DFT results

* Ga₃NiCo₂Hf₃ (space group P6̄2m): r²SCAN minimum nickel–gallium bond distance d_min 2.45 angstrom, minimum cobalt–gallium bond distance d_min 2.59 angstrom, minimum hafnium–cobalt bond distance d_min 2.67 angstrom
* InMgIO₆ (space group P3̄1c): r2SCAN + SOC VB spin splitting 0.00 meV, linear-in-k valence-band spin-splitting parameter 0.00 eV Å, conduction-band spin splitting 0.00 meV, spin-splitting strength α in the conduction band 0.00 eV Å
* SnGa₂Ni₅ (space group I4/mmm): r²SCAN imaginary part of the dielectric constant due to interband transitions at 3 eV 7.8, imaginary part of the dielectric constant due to interband transitions at 5 eV 13
* Ta₅Zr (space group Cmmm): r²SCAN small-sphere absorption in water over the 400–700 nm range 20 μm²/μm³, small-sphere absorption in water over the 700–1350 nm range 3.2 μm²/μm³